r2SCAN predicts that Ge6LaMn6 (Amm2) has a ⟨q_Bader⟩(La) of 1.38 e, a ⟨q_Bader⟩(Mn) of 0.44 e and a ⟨q_Bader⟩(Ge) of -0.67 e.

r2SCAN+rVV10 gives C16H17N3O4 (P-1) a ⟨q_Bader⟩(C) of 0.16 e, a ⟨q_Bader⟩(H) of 0.12 e, a ⟨q_Bader⟩(O) of -0.86 e and a ⟨q_Bader⟩(N) of -0.43 e.

r2SCAN gives Ca2Ga2Ni4Y (C2/m) a ⟨q_Bader⟩(Ca) of 1.29 e, a ⟨q_Bader⟩(Y) of 1.66 e, a ⟨q_Bader⟩(Ni) of -0.87 e and a ⟨q_Bader⟩(Ga) of -0.37 e.

r2SCAN+rVV10 gives zirconium(II) iodide (P-1) a ⟨q_Bader⟩(Zr) of 1.18 e and a ⟨q_Bader⟩(I) of -0.59 e.

r2SCAN gives paraelectric SBT (I4/mmm) a ⟨q_Bader⟩(Sr) of 1.64 e, a ⟨q_Bader⟩(Bi) of 1.99 e, a ⟨q_Bader⟩(Ta) of 3.02 e and a ⟨q_Bader⟩(O) of -1.30 e.

r2SCAN+U+rVV10 gives C4H8CrO5 (C2/c) a ⟨q_Bader⟩(Cr) of 1.47 e, a ⟨q_Bader⟩(H) of 0.21 e, a ⟨q_Bader⟩(C) of 0.81 e and a ⟨q_Bader⟩(O) of -1.27 e.

r2SCAN+rVV10 predicts that AgCl4Sc (C2/m) has a ⟨q_Bader⟩(Ag) of 0.62 e, a ⟨q_Bader⟩(Sc) of 2.02 e and a ⟨q_Bader⟩(Cl) of -0.66 e.

r2SCAN+rVV10 gives BiInRb2Te4 (I-42m) a ⟨q_Bader⟩(Rb) of 0.78 e, a ⟨q_Bader⟩(Bi) of 0.74 e, a ⟨q_Bader⟩(In) of 0.80 e and a ⟨q_Bader⟩(Te) of -0.78 e.

r2SCAN predicts that Al6Ni5Ru (Cmmm) has a ⟨q_Bader⟩(Ni) of -1.71 e, a ⟨q_Bader⟩(Ru) of -3.00 e and a ⟨q_Bader⟩(Al) of 1.92 e.

r2SCAN predicts that beta-CeOPZn has a ⟨q_Bader⟩(Ce) of 1.97 e, a ⟨q_Bader⟩(Zn) of 0.65 e, a ⟨q_Bader⟩(P) of -1.26 e and a ⟨q_Bader⟩(O) of -1.36 e.

r2SCAN predicts that GaInMgO4 (Imma) has a ⟨q_Bader⟩(Mg) of 1.75 e, a ⟨q_Bader⟩(In) of 1.94 e, a ⟨q_Bader⟩(Ga) of 1.93 e and a ⟨q_Bader⟩(O) of -1.41 e.

r2SCAN gives AuLa2Ni3Sb4 (P-4m2) a ⟨q_Bader⟩(La) of 1.56 e, a ⟨q_Bader⟩(Ni) of -0.37 e, a ⟨q_Bader⟩(Au) of -0.84 e and a ⟨q_Bader⟩(Sb) of -0.29 e.

r2SCAN+rVV10 predicts that Mo3S6Se2W (P-6m2) has a ⟨q_Bader⟩(W) of 1.13 e, a ⟨q_Bader⟩(Mo) of 1.32 e, a ⟨q_Bader⟩(Se) of -0.56 e and a ⟨q_Bader⟩(S) of -0.66 e.

r2SCAN gives Sc2RhSi2 (C2/m) a ⟨q_Bader⟩(Sc) of 1.55 e, a ⟨q_Bader⟩(Rh) of -1.44 e and a ⟨q_Bader⟩(Si) of -0.83 e.

r2SCAN+rVV10 predicts that P2Se4Zr5 (R-3m) has a ⟨q_Bader⟩(Zr) of 1.70 e, a ⟨q_Bader⟩(P) of -1.87 e and a ⟨q_Bader⟩(Se) of -1.19 e.

r2SCAN+rVV10 gives MnNb3Se8 (P-6m2) a ⟨q_Bader⟩(Mn) of 1.05 e, a ⟨q_Bader⟩(Nb) of 1.53 e and a ⟨q_Bader⟩(Se) of -0.70 e.